First-principles data

1. α-cristobalite SiO2(101) surface with 4.9 single silanol groups per nm², band of the O-H stretch of weakly hydrogen-bonded OH bonded to Si (the lower in wavenumber of 2 such; one mode per cell) at the reacting site before the step O-SiMe3* + AlMe2(OiPr) → O-AlMe(OiPr)* + SiMe4 (earlier: SiMe3(NMe2) binds at O-H and loses NMe2 as HNMe2), supercell cross-section 1.6 nm²: r2SCAN+rVV10 average length of the bonds undergoing the stretching vibration 0.968 Å, Cartesian force constant of the bonded pair projected onto the bond axis 47.1 eV/Å², H-bond contact distance between H and O 2.30 Å